rVV10 run on ZrSSe in Pmn21, 2D slab, thickness of 3 layers (remark: doubtful) finished: conduction band minimum below the vacuum level = 5.32 eV
r2SCAN meta-GGA run on ZnIrLa, (11-20) surface slab, ≈11-Å-thick layer finished: computed energy band gap = 0.00 eV
revTPSS run on rock-salt CaO in Fm-3m, Ge substituting for O, 12.5% Ge finished: net spin magnetisation per cell = 2 μ_B, largest atomic spin magnetic moment = 0.707 μ_B
r2SCAN+D3(BJ) run on Bi2Te3-type In2Te3, Se on the Te site (SeTe) (6-fold site), 1 out of 21 finished: average DOS within approximately ±0.4 eV of the Fermi level = 0.293 states/eV per atom
r2SCAN+rVV10 run on CrTiN in P4/nmm, neutral Ti antisite on the Cr site (TiCr), 24-atom host supercell finished: average DOS within approximately ±0.4 eV of the Fermi level = 0.525 states/eV per atom
HSE06 hybrid DFT run on (010)-oriented Ga2Sr2BaSi2 surface in Immm, 12.1 Å slab finished: workfunction = 3.35 eV
r2SCAN meta-GGA run on KNaGe2As2 in P3m1, (11-20) surface, 3.8 Å film finished: ionization potential (IP) = 3.21 eV
HSE06 hybrid DFT run on (100)-oriented SnNi2BaSb surface in P4/nmm, 4.5 Å slab finished: average DOS within approximately ±0.2 eV of the Fermi level = 0.586 states/eV per atom